DFT results

According to B3LYP-D4/C-PCM with no outer waters, [Fe(C2H8N2)2(H2O)2]³⁺ in aqueous solution (octahedral, doublet, ligand bound by 4 amine N; ligand, in any protonation state: ethylenediamine) has a highest harmonic vibrational frequency of 3798 cm^-1.

According to B3LYP-D4/C-PCM with no outer waters, the dication [Sn(C2H8NO)(OH)(H2O)3]²⁺ in water (roughly square pyramidal, singlet, ligand bound by 1 alcohol OH, protonated at amine N and coordinated alcohol O; ligand, in any protonation state: ethanolamine) has a highest harmonic vibrational frequency of 3845 cm^-1.

According to B3LYP-D4/C-PCM with no outer waters, the aqueous [WF4(OH)(H2O)] complex (octahedral, one unpaired electron) has a highest harmonic vibrational frequency of 3800 cm^-1.

At the B3LYP-D4/C-PCM with no outer waters level, [SbOCl2(OH)3]²⁻ in aqueous solution (oct., spin mult. 1) shows a highest harmonic vibrational frequency of 3780 cm^-1.